stack of La-doped HfO2/SiO2 on Si(001), interface 2, the first interface of SiO2 with HfO2 by HISS (remark: one small model of the interface; the same calculation in HSE06 missed its lab check) -> valence band maximum of amorphous SiO2 relative to that of amorphous HfO2 -1.50 eV, conduction band minimum of amorphous HfO2 relative to the conduction band minimum of amorphous SiO2 -0.68 eV